First-principles data

compound; case; functional; remark; ΔE_max of the proposed path (covered − clean surface, gas-phase reference) [eV]
fragmentation of adsorbed MoO2 into adsorbed MoO and one oxygen adatom on the Si-terminated (112) face of tetragonal MoSi2 with silicon predeposited at an areal density of 16.9 atoms/nm²; surface cell area 1.24 nm²; r2SCAN+rVV10//rev-vdW-DF2; "the same calculation in rev-vdW-DF2 missed its lab check on clean surfaces' barriers; the layer has a lower arrangement that the search missed; the barrier may be far too high, as the path may not begin at the reactant's lowest pose; the surface itself rearranges; counts from the reactant's rearranged layer; the clean surface was searched harder than the layer; no saddle was found on the path"; -0.24
reaction O2* → 2 O* on Al-terminated RuAl(100) precovered with 16.7 O per nm²; surface cell area 1.07 nm²; optB88-vdW//rev-vdW-DF2; "the same calculation in rev-vdW-DF2 missed its lab check on clean surfaces' barriers; the layer has a lower arrangement that the search missed; the barrier may be too high, as the path starts above the reactants' lowest state; the surface itself rearranges; counts from the reactant's rearranged layer; the top may be too high, as its layer is in a higher form than the reactant's; no saddle was found on the path; the clean surface's value is doubtful"; 0.93